M06-SX predicts that Ir<sub>Ag</sub> in silver tetracyanoborate (AgBC<sub>4</sub>N<sub>4</sub>) (P-43m) (1 in 4) has a calculated widest DOS gap near the Fermi level E<sub>F</sub> of 4.309 eV and a calculated HOMO-LUMO energy gap ΔE<sub>HL</sub> of 4.309 eV.